- Cs2NiPt2Se4 (Fmmm): HSE06 under pressure (with r²SCAN+rVV10's cells and pressures) HSE06 bandgap deformation potential dE_g/dlnV 1.34 eV, change in the lowest direct HSE06 energy gap per unit volumetric strain 2.24 eV
- Rb2NaInP2 (Ibam): HSE06 under pressure (with r²SCAN's cells and pressures) HSE06 bandgap deformation potential dE_g/dlnV -3.77 eV, change in the lowest direct HSE06 energy gap per unit volumetric strain -4.27 eV
- AgAuF4 (C2/m): HSE06 under pressure (with r²SCAN's cells and pressures) HSE06 bandgap deformation potential dE_g/dlnV 4.04 eV, change in the lowest direct HSE06 energy gap per unit volumetric strain 3.59 eV
- Pb2Hg4CdF10 (I4/mmm): HSE06, on r²SCAN's cells HSE06 bandgap deformation potential dE_g/dlnV 4.76 eV, rate of change of the HSE06 band gap with pressure -85.0 meV per GPa